DFT results

According to r2SCAN+rVV10, Ba5AuI5 in C2/m has a N(E_F) with SOC of 0.63 per eV per atom.
According to DFT-r2SCAN, MnPd9Pt2 in P4/mmm has a V_zz at the Pt nucleus of -1.36 ×10²¹ V/m² and a platinum electric field gradient (EFG) asymmetry parameter of 0.00.